Simulation summary

Calculations on Y diffusing by the vacancy mechanism in Nb$_{4}$N$_{3}$ (niobium nitride) (I4/mmm, tetragonal) (on the Nb sublattice, in a pair with one Nb vacancy) with optB86b-vdW on r2SCAN geometries (remark: not checked against measurements) yield a solute–vacancy binding energy (positive = attractive) of 0.06 eV.
With PBEsol on r2SCAN geometries, we obtain for Al diffusing by the vacancy mechanism in RhSi (rhodium silicide) (Pnma, orthorhombic) (substitutional on the Si site, paired with a Si vacancy, b < a < c setting) (remark: not checked against measurements) a solute–vacancy binding energy (positive = attractive) of 0.04 eV.
Calculations on K diffusing by the vacancy mechanism in NbC (niobium carbide) (Fm$\bar{3}$m, cubic) (on the Nb sublattice, in a pair with one Nb vacancy) with optB86b-vdW on r2SCAN geometries (remark: not checked against measurements; may not be converged with the cell's size; the host rearranges differently round the pair and the lone vacancy) yield a solute–vacancy binding energy (positive = attractive) of 0.51 eV.
With optB86b-vdW on r2SCAN geometries, we obtain for Pd diffusing by the vacancy mechanism in intermetallic Mo$_{3}$Al (Pm$\bar{3}$n, cubic) (on the Mo sublattice, in a pair with one Mo vacancy) (remark: not checked against measurements) a solute–vacancy binding energy (positive = attractive) of 0.99 eV.
With RPBE on r2SCAN geometries, we obtain for Ga diffusing by the vacancy mechanism in C2 Si1 Ti3 (P6$_{3}$/mmc, hexagonal) (on the Si sublattice, in a pair with one Si vacancy) (remark: not checked against measurements) a solute–vacancy binding energy (positive = attractive) of -0.01 eV.
Calculations on Ir diffusing by the vacancy mechanism in TiN (titanium nitride) (Fm$\bar{3}$m, cubic) (on the N sublattice, in a pair with one N vacancy) with optB86b-vdW on r2SCAN geometries (remark: not checked against measurements) yield a solute–vacancy binding energy (positive = attractive) of 0.04 eV.
With RPBE on r2SCAN geometries, we obtain for Cr migration by the vacancy mechanism in RuTi (Pm-3m) (on Ti's site, paired with a vacancy of Ti) (remark: not checked against measurements) a solute–vacancy binding energy (positive = attractive) of 0.07 eV.
Calculations on Al migration by the vacancy mechanism in NbSi2 (P6222) (on Si's site, paired with a vacancy of Si) with r²SCAN (remark: not checked against measurements) yield a solute–vacancy binding energy (positive = attractive) of -0.02 eV.
Calculations on Os diffusing by the vacancy mechanism in intermetallic RhAl (Pm$\bar{3}$m, cubic) (on the Rh sublattice, in a pair with one Rh vacancy) with RPBE on r2SCAN geometries (remark: not checked against measurements) yield a solute–vacancy binding energy (positive = attractive) of -0.06 eV.
Calculations on Os diffusing by the vacancy mechanism in TaN (tantalum nitride) (P$\bar{6}$2m, hexagonal) (on the Ta sublattice, in a pair with one Ta vacancy) with r²SCAN (remark: not checked against measurements; may not be converged with the cell's size) yield a solute–vacancy binding energy (positive = attractive) of 0.30 eV.
Calculations on Cr diffusing by the vacancy mechanism in Pd$_{2}$Si (palladium silicide) (P$\bar{6}$2m, hexagonal) (on the Pd sublattice, in a pair with one Pd vacancy) with PBEsol on r2SCAN geometries (remark: not checked against measurements) yield a solute–vacancy binding energy (positive = attractive) of 0.06 eV.
Calculations on La diffusing by the vacancy mechanism in intermetallic IrAl (Pm$\bar{3}$m, cubic) (on the Al sublattice, in a pair with one Al vacancy) with optB86b-vdW on r2SCAN geometries (remark: not checked against measurements) yield a solute–vacancy binding energy (positive = attractive) of 0.22 eV.
With PBEsol on r2SCAN geometries, we obtain for Ge diffusing by the vacancy mechanism in TiSi$_{2}$ (titanium silicide) (Cmcm, orthorhombic) (substituting for Si, with an Si vacancy partner, cell setting a < c < b) (remark: not checked against measurements) a solute–vacancy binding energy (positive = attractive) of 0.24 eV.
Calculations on Pd diffusing by the vacancy mechanism in intermetallic Ni$_{2}$Al$_{3}$ (P$\bar{3}$m1, trigonal) (on the Ni sublattice, in a pair with one Ni vacancy) with optB86b-vdW on r2SCAN geometries (remark: not checked against measurements) yield a solute–vacancy binding energy (positive = attractive) of 0.04 eV.
With RPBE on r2SCAN geometries, we obtain for Ca diffusing by the vacancy mechanism in Ti$_{2}$N (titanium nitride) (P4$_{2}$/mnm, tetragonal) (on the Ti sublattice, in a pair with one Ti vacancy) (remark: not checked against measurements) a solute–vacancy binding energy (positive = attractive) of 0.34 eV.
Calculations on Re diffusing by the vacancy mechanism in TiB$_{2}$ (titanium boride) (P6/mmm, hexagonal) (on the Ti sublattice, in a pair with one Ti vacancy) with optB86b-vdW on r2SCAN geometries (remark: not checked against measurements; may not be converged with the cell's size) yield a solute–vacancy binding energy (positive = attractive) of 0.79 eV.